When Ir(MeCp)(cod) adsorbed on Ir(111) precovered with 5.6 CO per nm² (1.61 nm² cell, cod: 1,5-cyclooctadiene) is calculated with rev-vdW-DF2, the Bader charge on the adsorbate (net) is 0.50 e, the adsorption-induced work function change is -1.48 eV and the maximum harmonic vibrational wavenumber of the adsorbate is 3155 cm-1.
When the etch step (*O)3Si(OH) + HF(g) → (*O)3SiF + H2O(g) (HF replacing OH) on amorphous SiO2 with an OH coverage of 4.1 nm⁻² (at a site where one Si atom starts bonded to O at 1.60, O at 1.63, O at 1.64, O at 1.64 Å, 1.45 nm² cell) is calculated with ωB97M-V//r²SCAN+rVV10 with a CCSD(T) cluster correction (remark: not checked against measurements; one patch of a glass that a learned potential made; one site of one small amorphous model; the surface is metastable, as it has a lower form), the initial-state adsorption energy E_ads (negative values indicate binding) is -0.57 eV.
When Pd on Si's site in 4H-SiC in P63mc (4H polytype, charge 0, spin 1, on the hexagonal site of Si, about Cs symmetry, nucleus: C with 3 Si at 1.85 Å and 1 Pd at 2.08 Å, 2.08 Å from the atom with the most spin) is calculated with r²SCAN on HSE06 geometries (remark: the ground state is unsure), the Voronoi atomic spin population ρ is 0.327 electrons.
When the reaction Ti(N(CH3)2)3(Cp)* → Ti(N(CH3)2)2(Cp)* + N(CH3)2* on Si-terminated C54-TiSi2(111) precovered with 8.8 Si per nm² (1.82 nm² cell) is calculated with RPBE//rev-vdW-DF2 (remark: the surface itself rearranges; the search may have missed a lower arrangement of the layer; the reactant is unbound in this method, so this means little), the activation energy from the adsorbed reactant is 0.65 eV.
We ran rev-vdW-DF2 on subsurface interstitial Cl under the W(110) surface (1.8 Cl atoms/nm², most stable site 2.15 to 4.3 Å deep) (remark: metastable, as a structure with a displaced host atom lies over 1 eV lower) and found that its signed vertical distance of Cl above the clean slab's top atoms is -3.38 Å, its nearest-neighbor Cl–W distance is 2.19 Å and its Cl Bader charge is -0.94 e.
When an In atom (bonded to 5 O at 2.11 to 2.20 Å) in amorphous ternary oxide containing indium and gallium in a mole ratio of 1 to 5 (defect-free, quenched sample 7) is calculated with r²SCAN with semicore states (remark: such values missed their lab check, which had only other elements; a learned potential made the glass), the ¹¹⁵In NMR quadrupolar coupling parameter C_Q is 148 MHz.
When an O atom (bonded to 2 In, 1 Ga and 1 Zn at 1.86 to 2.34 Å) in a-InGaZnO (In:Ga:Zn = 1:4:1) (defect-free, quenched sample 4) is calculated with r²SCAN with semicore states (remark: such values missed their lab check; a learned potential made the glass), the electric quadrupole coupling constant C_Q of the O-17 nucleus is -3.13 MHz.
When a Ga atom (bonded to 4 O; to 5 O without the defect; 3.44 Å from the defect) at an O vacancy holding one H (charge +1; as H on metal; the missing O was bonded to 1 Ga and 2 Zn; nearest metals Zn at 2.0 Å, Ga at 2.1 Å, Zn at 2.3 Å, Ga at 2.9 Å and Ga at 3.2 Å) in amorphous ternary oxide containing gallium and zinc in a mole ratio of 1 to 1 is calculated with LAK on r²SCAN geometries (remark: such values missed their lab check; a learned potential made the glass), the ⁷¹Ga QCC (C_Q) is 18.5 MHz.
When a Ga atom (bonded to 4 O at 1.82 to 1.86 Å) in amorphous ternary oxide containing indium and gallium in a mole ratio of 2 to 1 (defect-free, quenched sample 8) is calculated with r²SCAN with semicore states (remark: such values missed their lab check; a learned potential made the glass), the ⁷¹Ga QCC (C_Q) is 17.3 MHz.
When coplanar Cl_Se–V_Se defect pair in 2D 2H-MoSe2 (free-standing monolayer) is calculated with DFT-HSE06 (remark: not checked against measurements), the formation energy of the neutral defect relative to gas-phase Cl2 and solid Se is 3.29 eV.
We ran LAK with a full core hole on r²SCAN geometries on an O atom (neighbours Ga at 1.80 Å (which has 3 O), Zn at 2.06 Å (4 O), Zn at 2.11 Å (4 O), Zn at 2.16 Å (4 O); 2.41 Å from the defect) at an O vacancy (charge +2; the missing O was bonded to 2 Ga and 1 Zn; nearest metals Ga at 1.9 Å, Zn at 2.2 Å, Zn at 3.3 Å, Zn at 3.5 Å and Zn at 3.5 Å) in amorphous ternary oxide containing gallium and zinc in a mole ratio of 1 to 5 (remark: such values missed their lab check; a learned potential made the glass; includes a lasting rearrangement of the glass) and found that its O K-edge XAS onset shift vs. the same atom in the defect-free structure is -1.30 eV and its O K-edge absorption centroid shift relative to the same atom without the defect is -0.05 eV.
We ran LAK on r²SCAN geometries on an O atom (neighbours Ga at 1.87 Å (which has 4 O), Zn at 2.06 Å (5 O), In at 2.15 Å (4 O), Zn at 2.34 Å (3 O); 2.36 Å from the defect) at an O vacancy with one H 2.9 Å away (charge -1; as H on metal; the missing O was bonded to 2 In and 2 Ga; the metals nearest to the vacant site are Zn at 0.9 Å, In at 2.2 Å, In at 2.4 Å, Ga at 2.6 Å and Zn at 3.4 Å) in a-InGaZnO (In:Ga:Zn = 2:3:1) (remark: such values missed their lab check; a learned potential made the glass; metals trap two of the electrons, and in HSE06 such forms are almost never as stable as charge +1) and found that its electric quadrupole coupling constant C_Q of the O-17 nucleus is 3.33 MHz and its EFG tensor asymmetry is 0.63.
We ran CCSD(T)//ωB97X-D3(BJ) on the gas-phase dissociation YCl2(NEt2) → YCl2 + NEt2 (remark: not checked against measurements) and found that its bond dissociation energy at 0 K is 3.92 eV.
When the (001) surface of monoclinic WO3, bare at first, then loaded with 5.5 HF per nm² (1.08 nm² cell) is calculated with r²SCAN+rVV10, the mean Bader charge per added fluorine atom bonded to 1 W is -0.69 e and the average F–W distance for added F with 1 bonded W neighbours is 1.952 Å.
When the Ge-Ge pair (Ge_Y–Ge_Y) in bixbyite Y2O3 (charge +1, spin 1/2, on the Y site with 6 O at a mean 2.28 Å and the Y site with 6 O at a mean 2.28 Å, about C1 symmetry, nucleus: O with 1 Ge at 1.82 Å and 2 Y at 2.26 to 2.32 Å, 1.82 Å from the atom with the most spin) is calculated with DFT-HSE06 (remark: this charge is never the stable one), the p-projected spin magnetization within the atom's PAW sphere is 0.073 electrons.
When the reaction Zr* + 4 F* + 2 CH3COOH(g) → Zr vacancy + ZrF2(CH3COO)2(g) + 2 HF(g) at a top Zr atom (originally bonded to 6 F; already out on the surface, 6.4 Å from its lattice site) on m-ZrO2(-111) fluorinated to 18.0 F per nm² (in a rebuilt form of the surface, 1.33 nm² cell) is calculated with rev-vdW-DF2//r²SCAN+rVV10 (remark: r2SCAN+rVV10 missed its lab check on which materials etch; the surface has many rebuilt forms, and lower ones may exist; the surface is metastable, as it has a lower form), the overall energy of reaction per atom etched is 2.32 eV.